Computed values

NiTeY$_{3}$ (P2$_{1}$/m) / BEEF-vdW (remark: doubtful: it includes the strain energy of another functional's geometry) / formation energy -0.70 eV per atom
CsSe$_{2}$V (C2/c), (001)-oriented surface, 10.6 Å thin film / hybrid DFT (HSE06) / net magnetic moment 0.38 μB per atom
AgBaCrTe$_{3}$ (P2$_{1}$/m), (010)-oriented surface, 8.5 Å thin film / DFT (PBEsol) / surface energy 0.54 J/m²
Br$_{5}$Cs$_{2}$SW (I4mm), phosphorus replacing sulfur (P$_{\mathrm{S}}$), 1 of 4 replaced / hybrid DFT (HSE06) / density of states within about 0.4 eV of the Fermi level 0.232 states/eV per atom
Al$_{3}$V$_{5}$ (I4/mmm), (100)-oriented surface, 9.1 Å thin film / r2SCAN+D3(BJ)-ATM / work function 4.51 eV
SeSnTeZn (P6$_{3}$mc) / rVV10 / elastic constant C13 11.88 GPa / elastic constant C33 36.24 GPa / elastic constant C44 5.10 GPa / Poisson's ratio (Hill average) 0.311
Sr2ZnAsBi (P-1) / HLE16 / calculated widest gap near the Fermi level 0.736 eV / calculated gap between filled and empty levels 0.736 eV
La$_{2}$MnPt$_{4}$Si$_{3}$ (P-4m2) / PBEsol+DMFT (remark: not the ground state) / largest lasting moment of a d shell in the paramagnet 3.680 μB / largest instantaneous moment of a d shell 3.812 μB
Mo$_{2}$S$_{8}$TaV (Pmm2) / PBEsol+DMFT / largest lasting moment of a d shell in the paramagnet 0.284 μB / largest instantaneous moment of a d shell 1.799 μB
Cu$_{2}$NiTi (P2$_{1}$/m), (010)-oriented surface, 7.5 Å thin film / DFT (PBEsol) / density of states within about 0.2 eV of the Fermi level 0.768 states/eV per atom
AuAg2In (P4/mmm), neutral Au vacancy, 32-atom cell / GAM / density of states within about 0.4 eV of the Fermi level 0.306 states/eV per atom
AgAlCaY (F-43m), (110)-oriented surface, 12.8 Å thin film / DFT (r2SCAN) / calculated band gap 0.00 eV
ordered PbSnSe$_{1.5}$Te$_{0.5}$ (Pmmm), gallium replacing tin (Ga$_{\mathrm{Sn}}$), 1 of 8 replaced / MS2 (remark: doubtful: it includes the strain energy of another functional's geometry) / substitution energy 0.45 eV
wolframite-type MoNiO$_{4}$, titanium replacing molybdenum (Ti$_{\mathrm{Mo}}$), 1 of 8 replaced / DFT-LDA (remark: not the ground state; doubtful: it includes the strain energy of another functional's geometry) / substitution energy -1.92 eV
MgPtSc (Pnma) / DFT (PBEsol) (remark: without LO-TO splitting) / highest zone-center phonon frequency 307 cm⁻¹
L12 Ni$_{3}$Sn, lead replacing tin (Pb$_{\mathrm{Sn}}$), 1 of 8 replaced / PET-MAD-S 1.6 (machine-learned potential) / substitution energy 1.34 eV
HfSe$_{4}$Te (P2/m) / r2SCAN+D3(BJ) / mean spacing of the layers 6.160 Å
ordered Ta$_{0.0625}$Nb$_{0.9375}$ (Cmmm), neutral missing niobium atom (v$_{\mathrm{Nb}}$) (site 3 of 7), 32-atom simulation cell, Nb-rich chemical potentials / DFT (r2SCAN) / formation energy 2.97 eV
In5GaSe6 (P3m1), Al substituting for In (site 2 of 5), 1 in 20 / DD-r2SCANH / calculated widest gap near the Fermi level 1.417 eV / calculated gap between filled and empty levels 1.417 eV
ordered Mg$_{0.5}$Zn$_{0.375}$Cd$_{0.125}$Te (C2) / hybrid DFT (HSE06) / volume 32.0 Å³ per atom
Pb$_{4}$S$_{5}$Sn (C2/m), (010)-oriented surface, 6.2 Å thin film / DFT (PBEsol) / work function 3.91 eV
F$_{6}$Mg$_{2}$Sr (P-31m), cadmium replacing magnesium (Cd$_{\mathrm{Mg}}$), 1 of 6 replaced / LDA+U / calculated widest gap near the Fermi level 5.394 eV / calculated gap between filled and empty levels 5.394 eV
AgO$_{2}$Sr (P4/mmm) / MACE-MPA-0 (machine-learned potential) / shear modulus (Hill average) 40.77 GPa / Young's modulus (Hill average) 104.9 GPa / elastic constant C11 214.2 GPa / elastic constant C12 78.99 GPa / elastic constant C13 20.58 GPa / elastic constant C33 120.7 GPa
Br$_{6}$CdMn$_{2}$ (P-31m) / rVV10 / net magnetic moment 1.11 μB per atom